DFT-r2SCAN run on amorphous In-Ga-Zn-O (In:Ga:Zn = 4:1:1), O atom (bonded to 3 In and 1 Zn; 3.29 Å from the defect) at an O vacancy (charge +2; the missing O was bonded to 3 In and 1 Zn; nearest metals In at 2.4 Å, In at 2.6 Å, Zn at 2.6 Å, In at 2.7 Å and In at 3.3 Å) (remark: not checked against measurements; a learned potential made the glass; without the cell's charged background, about 0.2 eV higher per unit of positive charge; with the core hole its sign may differ) finished: initial-state oxygen 1s core-electron binding energy minus its mean value in the film without defects = 0.34 eV, initial-state ΔBE(O 1s) vs. the same atom without the defect = 0.16 eV
DFT-r2SCAN run on a-In-Zn-O (cation ratio In:Zn = 1:1), O atom (bonded to 2 In and 2 Zn; 3.82 Å from the defect) at interstitial H (charge +1; as a hydroxyl; nearest metals Zn at 2.5 Å, Zn at 2.6 Å, Zn at 2.6 Å, Zn at 2.7 Å and Zn at 2.7 Å) (remark: not checked against measurements; a learned potential made the glass; the structure isn't a minimum in HSE06; includes a lasting rearrangement of the glass; without the cell's charged background, about 0.2 eV higher per unit of positive charge; with the core hole its sign may differ) finished: initial-state oxygen 1s core-electron binding energy minus its mean value in the film without defects = -0.18 eV, initial-state ΔBE(O 1s) vs. the same atom without the defect = -0.03 eV
DFT-r2SCAN run on amorphous InGaZnO₄ (a-InGaZnO₄), O atom (bonded to 2 In and 2 Zn; 3.17 Å from the defect) at an O vacancy holding two H (charge 0; as two H on metals; the missing O was bonded to 3 In and 1 Zn; nearest metals Zn at 1.9 Å, In at 2.2 Å, In at 2.2 Å, In at 2.3 Å and Zn at 3.0 Å) (remark: not checked against measurements; a learned potential made the glass; with the core hole its sign may differ) finished: initial-state oxygen 1s core-electron binding energy minus its mean value in the film without defects = 0.01 eV, initial-state ΔBE(O 1s) vs. the same atom without the defect = 0.09 eV
DFT-r2SCAN run on amorphous In-Ga-Zn-O (In:Ga:Zn = 5:1:6), O atom (bonded to 1 In and 3 Zn; 3.09 Å from the defect) at interstitial H (charge -1; as H on metal; nearest metals In at 1.9 Å, Zn at 1.9 Å, Zn at 2.4 Å, In at 2.5 Å and Ga at 3.2 Å) (remark: not checked against measurements; a learned potential made the glass; usually not the lowest form at this charge; without the cell's charged background, about 0.2 eV higher per unit of positive charge; with the core hole its sign may differ) finished: initial-state oxygen 1s core-electron binding energy minus its mean value in the film without defects = -0.05 eV, initial-state ΔBE(O 1s) vs. the same atom without the defect = -0.09 eV
DFT-r2SCAN run on amorphous In-Ga-Zn oxide (In:Ga:Zn = 1:3:6), O atom (bonded to 1 In, 1 Ga and 1 Zn; 3.25 Å from the defect) at an O vacancy holding one H (charge +1; as H on metal; the missing O was bonded to 1 In, 1 Ga and 1 Zn; nearest metals Ga at 2.0 Å, Zn at 2.3 Å, In at 2.7 Å, Zn at 3.3 Å and Zn at 3.5 Å) (remark: not checked against measurements; a learned potential made the glass; includes a lasting rearrangement of the glass; without the cell's charged background, about 0.2 eV higher per unit of positive charge; with the core hole its sign may differ) finished: initial-state oxygen 1s core-electron binding energy minus its mean value in the film without defects = -0.70 eV, initial-state ΔBE(O 1s) vs. the same atom without the defect = -0.04 eV
DFT-r2SCAN run on amorphous In-Ga-Zn-O (In:Ga:Zn = 2:1:2), O atom (bonded to 1 In, 1 Ga and 1 Zn; 3.71 Å from the defect) at an O vacancy (charge 0; the missing O was bonded to 3 In; nearest metals In at 1.8 Å, In at 1.9 Å, In at 2.5 Å, In at 3.2 Å and Zn at 3.5 Å) (remark: not checked against measurements; a learned potential made the glass; with the core hole its sign may differ) finished: initial-state oxygen 1s core-electron binding energy minus its mean value in the film without defects = 0.38 eV, initial-state ΔBE(O 1s) vs. the same atom without the defect = -0.02 eV
DFT-r2SCAN run on amorphous In-Zn oxide (In:Zn = 2:1), O atom (bonded to 4 In; 2.54 Å from the defect) at an O vacancy (charge +2; the missing O was bonded to 3 In and 1 Zn; nearest metals In at 2.1 Å, In at 2.2 Å, Zn at 2.3 Å, In at 2.7 Å and Zn at 3.2 Å) (remark: not checked against measurements; a learned potential made the glass; includes a lasting rearrangement of the glass; without the cell's charged background, about 0.2 eV higher per unit of positive charge; with the core hole its sign may differ) finished: initial-state oxygen 1s core-electron binding energy minus its mean value in the film without defects = 0.30 eV, initial-state ΔBE(O 1s) vs. the same atom without the defect = 0.32 eV
DFT-r2SCAN run on amorphous In-Ga-Zn-O (In:Ga:Zn = 4:2:3), O atom (bonded to 2 In, 1 Ga and 1 Zn; to 2 In and 1 Zn without the defect; 2.73 Å from the defect) at an O vacancy holding one H (charge +1; as H on metal; the missing O was bonded to 1 In, 1 Ga and 1 Zn; nearest metals Ga at 2.0 Å, Zn at 2.0 Å, In at 2.2 Å, In at 3.2 Å and In at 3.3 Å) (remark: not checked against measurements; a learned potential made the glass; includes a lasting rearrangement of the glass; without the cell's charged background, about 0.2 eV higher per unit of positive charge; with the core hole its sign may differ) finished: initial-state oxygen 1s core-electron binding energy minus its mean value in the film without defects = 0.94 eV, initial-state ΔBE(O 1s) vs. the same atom without the defect = 0.86 eV
DFT-r2SCAN run on amorphous In-Ga-Zn-O (In:Ga:Zn = 1:2:1), O atom (bonded to 2 In and 2 Zn; 3.88 Å from the defect) at interstitial H (charge -1; as a hydroxyl; nearest metals Ga at 2.3 Å, In at 2.5 Å, Ga at 2.6 Å, In at 2.8 Å and Ga at 2.9 Å) (remark: not checked against measurements; a learned potential made the glass; it may ionize in a larger cell; metals trap two of the electrons, and in HSE06 such forms are almost never as stable as charge +1; includes a lasting rearrangement of the glass; without the cell's charged background, about 0.2 eV higher per unit of positive charge; with the core hole its sign may differ) finished: initial-state oxygen 1s core-electron binding energy minus its mean value in the film without defects = -0.01 eV, initial-state ΔBE(O 1s) vs. the same atom without the defect = -0.33 eV
DFT-r2SCAN run on amorphous In-Ga-Zn oxide (In:Ga:Zn = 1:1:2), O atom (bonded to 1 In, 1 Ga and 1 Zn; 3.79 Å from the defect) at interstitial H (charge +1; as a hydroxyl; nearest metals Ga at 2.4 Å, Zn at 2.5 Å, Ga at 3.2 Å, In at 3.3 Å and In at 3.6 Å) (remark: not checked against measurements; a learned potential made the glass; without the cell's charged background, about 0.2 eV higher per unit of positive charge; with the core hole its sign may differ) finished: initial-state oxygen 1s core-electron binding energy minus its mean value in the film without defects = -0.40 eV, initial-state ΔBE(O 1s) vs. the same atom without the defect = 0.01 eV
DFT-r2SCAN run on amorphous In-Ga-Zn-O (In:Ga:Zn = 1:3:2), O atom (bonded to 1 In, 1 Ga and 2 Zn; 2.46 Å from the defect) at an O vacancy holding one H (charge +1; as H on metal; the missing O was bonded to 3 Ga and 1 Zn; nearest metals Ga at 1.8 Å, Ga at 2.2 Å, Ga at 2.3 Å, Zn at 2.3 Å and Ga at 2.9 Å) (remark: not checked against measurements; a learned potential made the glass; without the cell's charged background, about 0.2 eV higher per unit of positive charge; with the core hole its sign may differ) finished: initial-state oxygen 1s core-electron binding energy minus its mean value in the film without defects = 0.24 eV, initial-state ΔBE(O 1s) vs. the same atom without the defect = 0.27 eV
DFT-r2SCAN run on a-In-Zn-O (cation ratio In:Zn = 1:5), O atom (neighbours Zn at 1.95 Å (which has 4 O), Zn at 2.04 Å (5 O), Zn at 2.05 Å (4 O), Zn at 2.11 Å (4 O); 1.92 Å from the defect) at an O vacancy (charge +2; the missing O was bonded to 4 Zn; nearest metals Zn at 1.9 Å, Zn at 2.0 Å, Zn at 2.1 Å, Zn at 2.5 Å and Zn at 2.9 Å) (remark: not checked against measurements; a learned potential made the glass; without the cell's charged background, about 0.2 eV higher per unit of positive charge; with the core hole its sign may differ) finished: initial-state oxygen 1s core-electron binding energy minus its mean value in the film without defects = 0.82 eV, initial-state ΔBE(O 1s) vs. the same atom without the defect = 1.05 eV
DFT-r2SCAN run on amorphous In-Ga-Zn-O (In:Ga:Zn = 3:1:1), O atom (bonded to 2 In, 1 Ga and 1 Zn; 2.77 Å from the defect) at an O vacancy (charge 0; the missing O was bonded to 3 In and 1 Ga; nearest metals Ga at 1.6 Å, In at 1.8 Å, In at 2.4 Å, In at 2.7 Å and In at 3.4 Å) (remark: not checked against measurements; a learned potential made the glass; with the core hole its sign may differ) finished: initial-state oxygen 1s core-electron binding energy minus its mean value in the film without defects = 0.40 eV, initial-state ΔBE(O 1s) vs. the same atom without the defect = 0.23 eV
DFT-r2SCAN run on a-In-Ga-O (cation ratio In:Ga = 3:1), O atom (bonded to 4 In; 2.90 Å from the defect) at an O vacancy holding one H (charge +1; as H on metal; the missing O was bonded to 3 In; nearest metals In at 2.0 Å, In at 2.1 Å, In at 2.2 Å, In at 3.7 Å and In at 3.7 Å) (remark: not checked against measurements; a learned potential made the glass; without the cell's charged background, about 0.2 eV higher per unit of positive charge; with the core hole its sign may differ) finished: initial-state oxygen 1s core-electron binding energy minus its mean value in the film without defects = 0.04 eV, initial-state ΔBE(O 1s) vs. the same atom without the defect = 0.17 eV
DFT-r2SCAN run on amorphous In₂O₃ (a-In₂O₃), O atom (bonded to 4 In; 3.08 Å from the defect) at an O vacancy (charge 0; the missing O was bonded to 3 In; nearest metals In at 1.7 Å, In at 2.0 Å, In at 2.6 Å, In at 3.8 Å and In at 3.8 Å) (remark: not checked against measurements; a learned potential made the glass; it may ionize in a larger cell; with the core hole its sign may differ) finished: initial-state oxygen 1s core-electron binding energy minus its mean value in the film without defects = 0.20 eV, initial-state ΔBE(O 1s) vs. the same atom without the defect = -0.06 eV
DFT-r2SCAN run on amorphous Ga2O3, O atom (bonded to 3 Ga; 3.72 Å from the defect) at interstitial H (charge -1; as a hydroxyl; nearest metals Ga at 2.6 Å, Ga at 2.6 Å, Ga at 2.8 Å, Ga at 2.9 Å and Ga at 3.1 Å) (remark: not checked against measurements; a learned potential made the glass; metals trap two of the electrons, and in HSE06 such forms are almost never as stable as charge +1; includes a lasting rearrangement of the glass; without the cell's charged background, about 0.2 eV higher per unit of positive charge; with the core hole its sign may differ) finished: initial-state oxygen 1s core-electron binding energy minus its mean value in the film without defects = 0.18 eV, initial-state ΔBE(O 1s) vs. the same atom without the defect = 0.12 eV
DFT-r2SCAN run on a-In-Zn-O (cation ratio In:Zn = 1:3), O atom (bonded to 2 In and 2 Zn; 2.80 Å from the defect) at an O vacancy (charge +2; the missing O was bonded to 4 Zn; nearest metals Zn at 2.4 Å, Zn at 2.5 Å, Zn at 2.6 Å, Zn at 2.6 Å and Zn at 3.3 Å) (remark: not checked against measurements; a learned potential made the glass; includes a lasting rearrangement of the glass; without the cell's charged background, about 0.2 eV higher per unit of positive charge; with the core hole its sign may differ) finished: initial-state oxygen 1s core-electron binding energy minus its mean value in the film without defects = 0.01 eV, initial-state ΔBE(O 1s) vs. the same atom without the defect = 0.22 eV
DFT-r2SCAN run on amorphous In-Ga-Zn oxide (In:Ga:Zn = 10:1:1), O atom (bonded to 2 In and 1 Ga; 3.53 Å from the defect) at interstitial H (charge -1; as a hydroxyl; nearest metals Zn at 2.5 Å, In at 2.6 Å, In at 2.6 Å, In at 3.0 Å and In at 3.3 Å) (remark: not checked against measurements; a learned potential made the glass; it may ionize in a larger cell; metals trap two of the electrons, and in HSE06 such forms are almost never as stable as charge +1; without the cell's charged background, about 0.2 eV higher per unit of positive charge; with the core hole its sign may differ) finished: initial-state oxygen 1s core-electron binding energy minus its mean value in the film without defects = 0.01 eV, initial-state ΔBE(O 1s) vs. the same atom without the defect = 0.11 eV
DFT-r2SCAN run on amorphous In-Ga-Zn-O (In:Ga:Zn = 2:2:1), O atom (bonded to 1 In, 1 Ga and 1 Zn; 2.91 Å from the defect) at interstitial H (charge +1; as a hydroxyl; nearest metals Ga at 2.2 Å, Ga at 2.5 Å, Ga at 2.7 Å, In at 2.8 Å and Ga at 3.3 Å) (remark: not checked against measurements; a learned potential made the glass; without the cell's charged background, about 0.2 eV higher per unit of positive charge; with the core hole its sign may differ) finished: initial-state oxygen 1s core-electron binding energy minus its mean value in the film without defects = 0.10 eV, initial-state ΔBE(O 1s) vs. the same atom without the defect = 0.21 eV
DFT-r2SCAN run on amorphous In-Ga-Zn-O (In:Ga:Zn = 3:2:1), O atom (bonded to 2 In and 2 Zn; 3.45 Å from the defect) at an O vacancy (charge 0; the missing O was bonded to 2 In, 1 Ga and 1 Zn; nearest metals Zn at 1.7 Å, Ga at 1.7 Å, In at 2.6 Å, In at 3.0 Å and In at 3.7 Å) (remark: not checked against measurements; a learned potential made the glass; with the core hole its sign may differ) finished: initial-state oxygen 1s core-electron binding energy minus its mean value in the film without defects = 0.22 eV, initial-state ΔBE(O 1s) vs. the same atom without the defect = -0.14 eV
DFT-r2SCAN run on amorphous In-Ga-Zn-O (In:Ga:Zn = 1:4:1), O atom (bonded to 3 Ga; 3.26 Å from the defect) at interstitial H (charge -1; as a hydroxyl; nearest metals Ga at 2.4 Å, Ga at 2.5 Å, Ga at 2.9 Å, In at 3.1 Å and Ga at 3.3 Å) (remark: not checked against measurements; a learned potential made the glass; metals trap two of the electrons, and in HSE06 such forms are almost never as stable as charge +1; without the cell's charged background, about 0.2 eV higher per unit of positive charge; with the core hole its sign may differ) finished: initial-state oxygen 1s core-electron binding energy minus its mean value in the film without defects = 0.42 eV, initial-state ΔBE(O 1s) vs. the same atom without the defect = -0.04 eV
DFT-r2SCAN run on a-In-Zn-O (cation ratio In:Zn = 1:2), O atom (bonded to 1 In and 3 Zn; 2.88 Å from the defect) at an O vacancy (charge +2; the missing O was bonded to 1 In and 3 Zn; nearest metals Zn at 2.0 Å, Zn at 2.2 Å, In at 2.4 Å, Zn at 2.7 Å and Zn at 3.3 Å) (remark: not checked against measurements; a learned potential made the glass; includes a lasting rearrangement of the glass; without the cell's charged background, about 0.2 eV higher per unit of positive charge; with the core hole its sign may differ) finished: initial-state oxygen 1s core-electron binding energy minus its mean value in the film without defects = 0.05 eV, initial-state ΔBE(O 1s) vs. the same atom without the defect = 0.03 eV
DFT-r2SCAN run on amorphous Ga-Zn oxide (Ga:Zn = 2:1), O atom (bonded to 2 Ga and 1 Zn; to 1 Ga and 2 Zn without the defect; 3.31 Å from the defect) at interstitial H (charge -1; as a hydroxyl; nearest metals Zn at 2.4 Å, Zn at 2.5 Å, Zn at 2.6 Å, Zn at 2.8 Å and Ga at 2.8 Å) (remark: not checked against measurements; a learned potential made the glass; metals trap two of the electrons, and in HSE06 such forms are almost never as stable as charge +1; includes a lasting rearrangement of the glass; without the cell's charged background, about 0.2 eV higher per unit of positive charge; with the core hole its sign may differ) finished: initial-state oxygen 1s core-electron binding energy minus its mean value in the film without defects = -0.58 eV, initial-state ΔBE(O 1s) vs. the same atom without the defect = -0.07 eV
DFT-r2SCAN run on a-In-Ga-O (cation ratio In:Ga = 1:1), O atom (of a hydroxyl; neighbours Ga at 1.94 Å (which has 5 O), In at 2.18 Å (6 O), In at 2.54 Å (6 O); H at 1.022 Å; 1.02 Å from the defect) at interstitial H (charge +1; as a hydroxyl; nearest metals Ga at 2.4 Å, Ga at 2.5 Å, In at 2.5 Å, In at 2.6 Å and Ga at 3.1 Å) (remark: not checked against measurements; a learned potential made the glass; without the cell's charged background, about 0.2 eV higher per unit of positive charge; with the core hole its sign may differ) finished: initial-state oxygen 1s core-electron binding energy minus its mean value in the film without defects = 0.71 eV, initial-state ΔBE(O 1s) vs. the same atom without the defect = 1.15 eV